First-principles data

Experimentally, AgGaSnSe4 (tetragonal) has a band gap of 1.7 eV.
Q: What does HSE06 give for AgGaSnSe4 in #82?
A: The theoretical band gap is 1.75 eV.

Task: estimate the r2SCAN result for Ag2Ta2(P2O7)3 in #176.
Answer: electron effective mass 2.10 m_e

Q: What does r2SCAN+U+rVV10 give for FrTiI3 in #12?
A: The energy above hull is 0.0 meV/atom, the density is 5.32 g/cm³ and the formation energy with spin-orbit coupling is -1.327 eV/atom.

Task: estimate the r2SCAN result for Y5Co2In4 in Pbam.
Answer: mean Bader charge (Y) 1.46 e, mean Bader charge (Co) -1.33 e and mean Bader charge (In) -1.15 e

Task: estimate the r2SCAN result for V11FeB8 in #10.
Answer: elastic constant (C44) 233 GPa, elastic constant (C55) 203 GPa, elastic constant (C66) 232 GPa, elastic constant (C15) 12.2 GPa, elastic constant (C25) -0.6 GPa and elastic constant (C35) -12.5 GPa

Task: estimate the r2SCAN result for magnesium fluorotitanate in #225.
Answer: electron density of states mass 29 m_e, effective density of conduction states at 300 K 3.9e+21 per cm³, distance to the next conduction band 0.00 eV, hole mass 3.8 m_e, hole density of states mass 17 m_e and effective density of valence states at 300 K 1.8e+21 per cm³

Q: What does r2SCAN shifted to the HSE06 gap give for MgSO4·H2O in C2/c?
A: The onset of direct absorption at 1 per μm is 8.97 eV, the theoretical onset above band gap is 1.30 eV, the onset of direct absorption at 10 per μm is 9.70 eV, the direct absorption at 589 nm is 0.00 per μm and the efficiency of an ideal solar cell 0.5 μm thick by direct absorption is 0.0 %.

Q: What does r2SCAN give for Sr2RhGa7 in #115?
A: The mean Bader charge (Sr) is 1.37 e, the mean Bader charge (Rh) is -0.88 e and the mean Bader charge (Ga) is -0.26 e.

Experimentally, BiMnO3 (phase not stated) has a saturation moment per atom of 0.72 μB (polycrystal, bulk).
Q: What does r2SCAN + spin-orbit coupling give for BiMnO3 in Pnma?
A: The magnetic anisotropy constant is 0.49 MJ/m³, the magnetic anisotropy energy is 0.19 meV per magnetic atom, the magnetic anisotropy field is 1.6 T, the magnetic hardness parameter is 1.02, the bound on the energy product is 118 kJ/m³ and the spin magnetisation is 0.77 T.

Q: What does HSE06 give for RbTmSnI6 in #149 (remark: 4f levels left out)?
A: The theoretical least direct gap is 3.58 eV, the theoretical band gap with spin-orbit coupling is 3.30 eV and the theoretical least direct gap with spin-orbit coupling is 3.30 eV.

Task: estimate the r2SCAN result for TaV2Mn3 in #123.
Answer: mean interband ε2 from 800 to 2500 nm 44

Q: What does r2SCAN give for ThMgHg in P-62m?
A: The states at the Fermi level per eV per atom of its element (Th 6d) is 0.35, the states at the Fermi level per eV per atom of its element (Th 5f) is 0.12 and the states at the Fermi level per eV per atom of its element (Hg 5d) is 0.012.